- clean (100) surface of TiN, SiH3(NSi2H6) adsorbed, 1.16 nm² periodic slab model: r²SCAN+rVV10 (remark: not checked against measurements) molecular adsorption energy (negative if bound) -1.90 eV
- amorphous Si3N4 film surface with NH2 and NH site densities of 4.3 and 4.3 nm⁻², respectively, trimethylaluminium adsorbed, 1.16 nm² periodic slab model: HSE06-D3(BJ)//r²SCAN+rVV10 (remark: not checked against measurements; one patch of a glass that a learned potential made; the slab has a lower form) molecular adsorption energy (negative if bound) -1.79 eV
- methylated amorphous SiO2 (a model of SiOCH), with 2.8 Si-CH3 and 1.4 OH per nm², carrying the product of O-H* + Ru(EtCp)(dmpd) → O-Ru(EtCp)* + Hdmpd, H2 adsorbed, 1.45 nm² periodic slab model: r²SCAN+rVV10 (remark: not checked against measurements; one patch of a glass that a learned potential made; the precursor's own reaction is doubtful; the slab may have a lower form) molecular adsorption energy (negative if bound) -0.52 eV
- non-crystalline HfO2 with 6.7 surface OH groups per square nanometer, HfCl4 adsorbed on a full inhibitor layer of benzenethiol (bound by PhSH + OH* → C6H5S* + H2O; 4.2 per nm²), less one molecule per cell,, 1.19 nm² periodic slab model: HSE06-D3(BJ)//r²SCAN+rVV10 (remark: not checked against measurements; one patch of a glass that a learned potential made) molecular adsorption energy (negative if bound) -1.59 eV
- Cu(111) (clean surface), tetrakis(dimethylamido)zirconium adsorbed on a full inhibitor layer of butanethiol (bound by BuSH → C4H9S* + ½ H2; 6.1 per nm²), less one molecule per cell,, 1.48 nm² periodic slab model: r²SCAN+rVV10 (remark: not checked against measurements) molecular adsorption energy (negative if bound) -0.69 eV
- bare a-Al2O3, (dimethylamino)trimethylsilane adsorbed, 1.11 nm² periodic slab model: HSE06-D3(BJ)//r²SCAN+rVV10 (remark: not checked against measurements; one patch of a glass that a learned potential made) molecular adsorption energy (negative if bound) -1.98 eV
- Ru(0001) (clean surface), (ethylcyclopentadienyl)(pyrrolyl)ruthenium adsorbed, 1.01 nm² periodic slab model: rev-vdW-DF2//r²SCAN+rVV10 (remark: this method missed its lab check on desorption; crowded by its periodic images; the adsorbed molecule has a nearly broken bond) molecular adsorption energy (negative if bound) -3.93 eV
- bare Mo(110), MoCl5 adsorbed on a full inhibitor layer of butanal (bound by butanal → C4H7O* + ½ H2; 5.9 per nm²), 1.54 nm² cell: r²SCAN+rVV10 (remark: not checked against measurements; it binds more strongly between the inhibitors; the adsorbed precursor is ionized, so this holds only at about one per cell) molecular adsorption energy (negative if bound) -1.69 eV
- W(110) (clean surface), HCOOH adsorbed, 1.13 nm² periodic slab model: optB88-vdW//r²SCAN+rVV10 (remark: not checked against measurements) molecular adsorption energy (negative if bound) -1.78 eV
- non-crystalline Ta2O5 with 4.7 surface OH groups per square nanometer, ethanol adsorbed, 1.27 nm² periodic slab model: rev-vdW-DF2//r²SCAN+rVV10 (remark: not checked against measurements; one patch of a glass that a learned potential made; the slab has a lower form) molecular adsorption energy (negative if bound) -1.05 eV